Computed values

## a shorted capacitor of polar (Pca21) HfO2 (001) between Mo(110) electrodes, 8 cation planes thick, bcc Mo strained to fit the film, abrupt single-domain model, polarization counted from cubic fluorite, with 1 O removed for each outermost cation at its top interface, polarized toward the top interface, planes counted from the interface that the polarization points away from
r2SCAN+rVV10 results
remark: not checked against measurements
mean cation Bader charge in cation plane 7: 2.63 e
mean cation Bader charge in cation plane 8: 1.83 e

## amorphous In-Ga-Zn-O (In:Ga:Zn = 2:1:1), O atom (bonded to 1 In, 1 Ga and 1 Zn; to 2 In, 1 Ga and 1 Zn without the defect; 2.62 Å from the defect) at an O vacancy with one H 3.7 Å away (charge -1; as H on metal; the missing O was bonded to 1 In, 1 Ga and 1 Zn; the metals nearest to the vacant site are In at 2.2 Å, In at 2.6 Å, Ga at 3.3 Å, Zn at 3.6 Å and Ga at 3.8 Å)
LAK on r2SCAN geometries results
remark: such values missed their lab check; a learned potential made the glass; it may ionize in a larger cell; metals trap two of the electrons, and in HSE06 such forms are almost never as stable as charge +1; includes a lasting rearrangement of the glass
quadrupole coupling C_Q of ¹⁷O: 5.84 MHz

## amorphous Ga-Zn oxide (Ga:Zn = 1:1), O atom (neighbours Ga at 1.83 Å (which has 4 O), Zn at 1.97 Å (4 O), Zn at 2.07 Å (4 O), Zn at 2.31 Å (4 O)), defect-free, quenched sample 3, 1 eV broadening, energy scale calibrated to ZnO's measured peak
r2SCAN with half a core hole results
remark: not checked against measurements; a learned potential made the glass
peak cross-section of the O K-edge absorption (the only peak): 1.71 Mb

## surface step AlH(CH3)2(ads) → AlH(CH3)(ads) + CH3(ads) on Al/Ni-terminated NiAl(110) with a preadsorbed Cp coverage of 3.7 nm⁻², supercell area of 1.64 nm²
optB88-vdW//rev-vdW-DF2 results
remark: the same calculation in rev-vdW-DF2 missed its lab check on clean surfaces' barriers; the barrier may be far too high, as the path may not begin at the reactant's lowest pose; any barrier to entering the layer is left out
energy of the transition state relative to the gas-phase reactant: -0.65 eV

## SiF4 on Pt(111)
rev-vdW-DF2 results
F-Si bond length within the adsorbate: 1.57 Å

## SiC (carborundum) (P63mc), hexagonal wurtzite, tensile loading parallel to [2-1-10], cell otherwise free to deform
r2SCAN meta-GGA results
distance between the Si-C neighbours that the load stretches most (at 27.5% tensile strain): 2.175 Å
distance between the Si-C neighbours that the load stretches most (at 30% tensile strain): 2.202 Å
distance between the Si-C neighbours that the load stretches most (at 32.5% tensile strain): 2.228 Å
distance between the Si-C neighbours that the load stretches most (at 35% tensile strain): 2.253 Å

## theta-Al2O3 (C2/m), Mg on Al's site, charge +1, spin 1, on the Al site with 6 O at a mean 1.93 Å, about Cs symmetry, nucleus: Al with 6 O at 1.87 to 1.97 Å, 1.97 Å from the atom with the most spin, mean of 2 alike
r2SCAN on HSE06 geometries results
quadrupole coupling eQVzz/h of ²⁷Al: 3.51 MHz
net spin on the atom (in its Voronoi cell): -0.006 electrons

## cyclo-CCCH2CH2CCHCH2CH_ads at the Ir(100) surface
optB88-vdW//rev-vdW-DF2 results
remark: the same calculation in rev-vdW-DF2 missed its lab check
formation energy (against CH4(g) and H2(g)): 6.45 eV

## single Mo adatom on the Ta(110) surface whose outermost layer is one-quarter Ge
RPBE results
remark: not checked against measurements; a lower route may have been missed; a lower site may have been missed; the adatom is metastable, as it's lower once it enters or rearranges the surface; it may sink or react before it hops; probably depends on the cell's size; the clean slab's structure differs between functionals; the added element's arrangement is assumed
hopping diffusion barrier in the easiest direction: 1.316 eV

## ScAl (Pm-3m), Sn_Sc, chemical-potential range limited by precipitation of the pure elements or by vacancies forming spontaneously, without other compounds as competing phases
PBEsol on r2SCAN geometries results
remark: not checked against measurements; may not be converged with the cell's size
solution energy (Sc-rich, Sn from bulk Sn): 1.40 eV
solution energy (Al-rich, Sn from bulk Sn): 0.47 eV

## VN (vanadium(III) nitride) (P-6m2), Hf_V
RPBE on r2SCAN geometries results
remark: not checked against measurements
solution energy (against bulk Hf and bulk V): 0.93 eV

## Si(NH2)3-H cluster modelling H-rich nitride or polysilazane, with its Si-H bond oxidized by H2O2 in aqueous solution, reactants plus 3 explicit H2O, etchant conc. 1 M, multistep oxidative route
LC-ωPBE-D3(BJ)/SMD//B3LYP-D4 results
remark: this method missed its lab check; the change with temperature is unreliable; probably overstates the barrier, as another protonated group would leave first
log10 of the Eyring rate per bond in s⁻¹ (80 °C, 1 mol/L of etchant): 0.9

## wurtzite aluminium nitride, nearest-neighbor S_N–Zr_Al pair, charge +1, spin 1/2, about Cs symmetry, nucleus: Al with 3 N at 1.85 to 1.86 Å and 1 S at 2.20 Å, 3.75 Å from the atom with the most spin, mean of 2 alike
PBEsol on HSE06 geometries results
quadrupole coupling eQVzz/h of ²⁷Al: 12.0 MHz
net spin on the atom (in its Voronoi cell): 0.007 electrons

## Mo(C6H6) adsorbed on Mo(321) already carrying 16.2 O adatoms per square nanometre, supercell area of 1.11 nm²
optB88-vdW//rev-vdW-DF2 results
remark: the same calculation in rev-vdW-DF2 missed its lab check on clean surfaces; an adsorbed state may be short-lived
formation energy (against Mo(s), CH4(g) and H2(g)): 4.73 eV

## clean Ge(100)-p(2×2) with buckled dimers, Cl atom (bonded to Ta; Cl-Ta 2.26 Å) of intact adsorbed TaCl5, adsorbed at a surface density of 0.78 × 10¹⁴ per cm²
r2SCAN on r2SCAN+rVV10 geometries results
Bader charge of Cl (ground state): -0.49 e

## diamond cubic elemental silicon (Fd-3m), nearest-neighbor Au_Si–Li_i pair, defect charge 0, total spin 1, approximate point group C3v
r2SCAN on HSE06 geometries results
remark: the ground state is unsure
net spin on all the Au atoms: 0.33 electrons
net spin on all the Li atoms: 0.03 electrons
net spin on all the Si atoms: 1.64 electrons